DFT results

Within r2SCAN meta-GGA, a (11-20)-oriented rhombohedral ZnSiO3 surface (space group R3m) (6.3 Å film) is found to have a calculated band-gap energy of 3.37 eV.